At the r2SCAN+rVV10 level, orthorhombic cesium nitrite (CsNO2) (space group No. 38) shows an atomic volume of 19.9 Å³/atom.
At the r²SCAN level, G-phase Mg6Ni16Si7 shows an atomic volume of 12.1 Å³/atom.
According to r²SCAN, monoclinic CaHf2S4 (space group No. 12) has an atomic volume of 21.4 Å³/atom.
According to r²SCAN, tetragonal cesium tetrafluoroaurate (CsAuF4) (space group No. 119) has an atomic volume of 27.6 Å³/atom.
According to r2SCAN+rVV10, AuScS2 (space group P63/mmc) has an atomic volume of 22.4 Å³/atom.
At the r²SCAN level, orthorhombic platinum dioxide (PtO2) (space group No. 60) shows an atomic volume of 10.7 Å³/atom.
At the rev-vdW-DF2 level, monoclinic yttrium carbodiimide (Y2(CN2)3) (space group No. 12) shows an atomic volume of 12.7 Å³/atom.
At the r2SCAN+rVV10 level, rhombohedral NaLiNb2O6 (space group No. 146) shows an atomic volume of 11.3 Å³/atom.